Simulation summary

Na3H2F (Immm, #71); PET-MAD-S 1.6 (machine-learned potential); shear modulus (Hill average) 25.65 GPa; Young's modulus (Hill average) 59.05 GPa; Poisson's ratio (Hill average) 0.151; longitudinal speed of sound in a polycrystal 5.695 km/s; transverse speed of sound in a polycrystal 3.651 km/s; elastic Debye temperature 508.5 K
AlRuMg (Pmmm, #47); PBEsol; magnetic moment 0.06 μB/atom